Calculated properties

Task: estimate the ωB97M-V//r²SCAN+rVV10 result for the ligand transfer Cl* + HI → I* + HCl, which hands I to a top Cu atom (originally bonded to 3 Cl) on CuCl surface with (110) orientation (1.60 nm² cell) (remark: not checked against measurements; includes a rearrangement after desorption; the whole slab distorted, so it may not be the real surface).
Answer: product desorption energy -0.56 eV

Q: What does HSE06-D3(BJ)//r²SCAN+rVV10 give for the etch step (*Si)SiCl3 + *Ge-Cl → *Si-*Ge + SiCl4(g), where the two that stay were already bonded before the step (SiCl4 leaving, with a neighbour's Cl; once the site has reacted with 2 Cl2) on Si0.5Ge0.5(100)(2×1) with two Cl per dimer (one on each atom) (at the Si that starts bonded to Cl at 2.05, Cl at 2.05, Cl at 2.06 and Si at 2.46 Å, whose 2.46 Å bond breaks, 1.22 nm² cell) (remark: r2SCAN+rVV10 missed its lab check on desorption; includes a rearrangement after desorption; includes the strain of a crowded layer; may include the relief of strain in an etched pit; one random arrangement of the alloy)?
A: The desorption energy of the gas-phase product is -0.09 eV.

Q: What does HSE06-D3(BJ)//r²SCAN+rVV10 with a CCSD(T) cluster correction give for the reaction N-SiH2I* + NH2 → N-SiH2(NH2)* + I (ligand's substitution by a radical; following N-H* + SiH2I2 → N-SiH2I* + HI; the grafted Si is bonded to one NH of the surface) on β-Si3N4(0001) terminated with 6.0 NH2 and 6.0 NH groups per nm² (1.50 nm² cell) (remark: not checked against measurements; its electronic state is in doubt; the products apart lie too high, without the free I atom's spin-orbit coupling)?
A: The desorption energy of the gas-phase product is 0.27 eV.

Task: estimate the HSE06-D3(BJ)//r²SCAN+rVV10 with a ωB97M-V cluster correction result for the etch step (*O)3SiF + HF(g) + HF(g) → (*O)2SiF2 + *OH + HF(g) (HF breaking the Si-O back bond, with a second HF as the proton's relay; once the site has reacted with 1 HF) on bare α-quartz SiO2(0001), closed by siloxane bridges (1.44 nm² cell) (remark: not checked against measurements; a better way to the gas may need less).
Answer: desorption energy of the gas-phase product 0.30 eV

Q: What does HSE06-D3(BJ)//r²SCAN+rVV10 give for the etch step *Mg + *OH + HCl(g) → *Mg-Cl + H2O(g) (HCl turning OH into H2O; once the site has reacted with 1 HCl) on bare MgO(100) (1.41 nm² cell) (remark: not checked against measurements; includes a rearrangement after desorption; the product is barely a minimum)?
A: The desorption energy of the gas-phase product is 0.17 eV.

Task: estimate the rev-vdW-DF2//r²SCAN+rVV10 result for the ligand transfer Cl* + HI → I* + HCl, which hands I to a top Mg atom (originally bonded to 5 Cl) on MgCl2 surface with (10-14) orientation (1.56 nm² cell) (remark: not checked against measurements; includes a rearrangement after desorption).
Answer: product desorption energy -0.17 eV

Task: estimate the HSE06-D3(BJ)//r²SCAN+rVV10 result for the etch step *PH2 + *PH → *P + PH3(g) (PH3 forming from PH2 and a neighbouring PH; once the site has reacted with 3 HBr) on clean GaP(110) (1.25 nm² cell) (remark: not checked against measurements; a better way to the gas may need less; the product's form varies between like surfaces).
Answer: desorption energy of the gas-phase product 1.20 eV

Q: What does HSE06-D3(BJ)//r²SCAN+rVV10 give for the ligand transfer F* + SiCl4 → Cl* + SiFCl3, which hands Cl to a top Zr atom (originally bonded to 6 F; already with 2 Cl in place of as many F) on β-ZrF4(100) surface (1.54 nm² cell) (remark: not checked against measurements; includes a rearrangement after desorption; other bonds change too)?
A: The product desorption energy is -0.53 eV.

Q: What does r²SCAN+rVV10 give for the etch step *OH + *OH → *O + H2O(g) (H2O forming from OH and a neighbouring OH; once the site has reacted with 2 HCl) on pristine RuO2(110) surface (1.18 nm² cell) (remark: not checked against measurements; a better way to the gas may need less; r2SCAN+rVV10's magnetism here may be an artefact)?
A: The product desorption energy is 2.15 eV.

Task: estimate the rev-vdW-DF2//r²SCAN+rVV10 result for the etch step *In + *PH2 + HBr(g) → *In-Br + PH3(g) (HBr turning PH2 into PH3; once the site has reacted with 2 HBr) on pristine InP(110) surface (1.47 nm² cell) (remark: not checked against measurements; a better way to the gas may need less; the reference surface relaxed to a lower form).
Answer: product desorption energy 1.02 eV

Q: What does r²SCAN+rVV10 give for the ligand transfer F* + SiBr(CH3)3 → Br* + SiF(CH3)3, which hands Br to a top La atom (originally bonded to 9 F) on LaF3 surface with (0001) orientation (1.33 nm² cell) (remark: not checked against measurements; includes a rearrangement after desorption)?
A: The product desorption energy is -0.28 eV.

Task: estimate the RPBE//r²SCAN+rVV10 result for the ligand transfer F* + SiCl2(CH3)2 → Cl* + SiFCl(CH3)2, which hands Cl to the added Ga atom (originally bonded to 6 F) on GaF3(01-12) with one added GaF3 unit (2.01 nm² cell) (remark: not checked against measurements; includes a rearrangement after desorption; the product has a lower form).
Answer: product desorption energy -1.20 eV